Computed values

Calculations on C2HfN2Ti3 (space group Pmm2) with r²SCAN yield a theoretical band gap of 0.00 eV.
Calculations on BaNbO6Sc2 (space group R32) with SevenNet-l3i5 (machine-learned potential) yield a lowest optical phonon at the zone centre (negative if imaginary) of -220.2 cm⁻¹.